V_Ag^× (16-fold site) in intermetallic CaAg5 [F-43m] (24-atom cell, Ca-rich) was studied in PBEsol (remark: doubtful: a label or description may not fit the structure that was computed), where its formation energy equals 0.65 eV.
Si substituting for Ga in V6CrGa [Pm-3] (1 in 4) was studied in PBEsol, where its density of states within about 0.4 eV of the Fermi energy equals 1.015 states/eV per atom.
A neutral N vacancy (site 2 of 3) in Ti3CrCN3 [R3m] (32-atom cell, from the pure elements) was studied in MACE-MPA-0 (machine-learned potential), where its formation energy equals 2.03 eV.
La5YBi2Te4 (lanthanum yttrium bismuth telluride) [C2] was studied in PBEsol, where its longitudinal wave velocity of the polycrystalline aggregate equals 3.657 km s⁻¹, its transverse elastic wave velocity in the polycrystal equals 1.966 km s⁻¹ and its elastic Debye temperature θ_D equals 204.3 K.